DFT (r2SCAN) run on Pd5Ge (R32, rhombohedral) finished: density of states within about 0.2 eV of the Fermi energy = 0.689 states/eV per atom
LDA (VWN) run on TiNb2WN4 (P3m1, trigonal) finished: density of states within about 0.2 eV of the Fermi energy = 0.292 states/eV per atom
r²SCAN-L run on Si2Al3 (R-3m, rhombohedral) finished: density of states within about 0.2 eV of the Fermi energy = 0.384 states/eV per atom
DFT (LDA) run on Ta4Cr3 (P6/mmm, hexagonal) finished: density of states within about 0.2 eV of the Fermi energy = 0.808 states/eV per atom
hybrid DFT (HSE06) run on Ga4BP4Sb (R3m, rhombohedral), pressurized to 9 GPa finished: density of states within about 0.2 eV of the Fermi energy = 0.089 states/eV per atom
DFT (r2SCAN) run on MgScCu (Cmcm, orthorhombic), in the MgScPt lattice finished: density of states within about 0.2 eV of the Fermi energy = 0.643 states/eV per atom, Drude plasma energy ħω_p averaged over directions = 4.494 eV, directionally averaged resistivity–mean free path product = 11.69 10⁻¹⁶ Ω m²
hybrid DFT (HSE06) run on LaPt5Al2 (I4/mmm, tetragonal) finished: density of states within about 0.2 eV of the Fermi energy = 0.229 states/eV per atom, G_VRH = 49.54 GPa, Young's modulus E in the Hill approximation = 135.3 GPa, elastic stiffness c11 = 237.6 GPa, elastic stiffness c12 = 137.4 GPa, elastic stiffness c13 = 133.4 GPa
DFT (LDA) run on ScIrGa2 (Cmcm, orthorhombic), pressurized to 6 GPa finished: density of states within about 0.2 eV of the Fermi energy = 0.595 states/eV per atom
vdW-DF-cx run on NbPt2S2Se4 (P3m1) finished: density of states within about 0.2 eV of the Fermi energy = 0.382 states/eV per atom
hybrid DFT (HSE06) run on YCoSi2 (Cmcm, orthorhombic) finished: density of states within about 0.2 eV of the Fermi energy = 0.178 states/eV per atom
DFT (LDA) run on In3Se2S2 (C2/m), -4.5% biaxial strain in the (001) plane finished: density of states within about 0.2 eV of the Fermi energy = 0.191 states/eV per atom, energy difference ΔE with respect to the unstrained lattice = 35.09 meV atom⁻¹, average in-plane stress (tensile positive) = -5.663 GPa
DFT (PBEsol) run on orthorhombic platinum silicide (Pnma, orthorhombic), +2% strain applied along the [001] axis finished: density of states within about 0.2 eV of the Fermi energy = 0.250 states/eV per atom, energy difference ΔE with respect to the unstrained lattice = 3.805 meV atom⁻¹, uniaxial normal stress (compression negative) = 3.879 GPa
mBEEF run on Sn2S3 (P-3m1), on the lattice of Sn2Se3 finished: density of states within about 0.2 eV of the Fermi energy = 0.290 states/eV per atom
TM run on Y2SiS (P4/mmm, tetragonal) finished: density of states within about 0.2 eV of the Fermi energy = 0.194 states/eV per atom, average vF = 5.673 10⁵ m/s
hybrid DFT (HSE06) run on Ti2YS (R3m, rhombohedral), in the Ti2InS lattice finished: density of states within about 0.2 eV of the Fermi energy = 0.607 states/eV per atom, average vF = 3.318 10⁵ m/s
DFT (r2SCAN) run on Ta2GaC (R3m) finished: density of states within about 0.2 eV of the Fermi energy = 0.325 states/eV per atom, average vF = 5.881 10⁵ m/s, Drude plasma energy ħω_p averaged over directions = 5.121 eV, basal-plane Drude plasma energy ħω_p = 6.005 eV, ħω_p,c = 2.564 eV, directionally averaged resistivity–mean free path product = 13.10 10⁻¹⁶ Ω m²